Ta₂Ni₃Ge [P6₃/mmc], (101̄0) face, 12.6 Å slab by HSE12 (remark: doubtful: it includes the strain energy of another functional's geometry) => E_surf 2.63 J/m^2
CaAuSb [P6₃mc], (112̄0) face, 7.0 Å slab by HSE => theoretical VBM–CBM gap 0.56 eV
TiMnRuSn [F-43m] by PBEsol+DMFT => theoretical VBM–CBM gap 0.00 eV
D022 VPt₃, indium-on-vanadium substitution (In(V)), substituted fraction x = 1/9 by GGA-PBEsol (remark: doubtful: two programs disagree under PBEsol) => total magnetization of the cell 0.001 μB, largest atomic spin magnetic moment 0.000 μB
SnPtS₄ [P3m1] by rev-vdW-DF2 => theoretical largest E_g near the Fermi energy 0.685 eV, theoretical HOMO-LUMO gap 0.685 eV
BaY₂O₂ [I4/mmm], (100) face, 7.9 Å slab by r2SCAN+rVV10 => WF 2.42 eV
BaSr₄Ca [Amm2] by HSE => longitudinal wave speed c_L in a polycrystal 2.805 km/s, polycrystalline transverse sound velocity 1.614 km/s, Θ_D (elastic) 138.8 K
Ga₃AlN₃As [Pm] by r2SCAN+SOC => N(E) within ~0.4 eV of E_F 0.040 states/eV per atom
Cu₃SbSe₄ [I4̄2m], platinum-on-antimony substitution (Pt(Sb)), substituted fraction x = 1/4 by HSE => substitution energy E_sub 1.34 eV
Mg2ZnN2 [I4/mmm], (100) surface, 4.7 Å film by GGA-PBEsol => WF 3.93 eV
Mg₃RuPd₂Sn₃ [P6̄2m], bismuth-on-tin substitution (Bi(Sn)), substituted fraction x = 1/9 by optB88-vdW (remark: doubtful: it includes the strain energy of another functional's geometry) => substitution energy E_sub 0.51 eV
ScFe₁₂ [Immm], neutral iron-site vacancy (V(Fe)) (site 1 of 3), supercell of 26 atoms by r²SCAN => average outward displacement of the defect's nearest neighbors -0.041 Å, max. displacement of host atoms 0.135 Å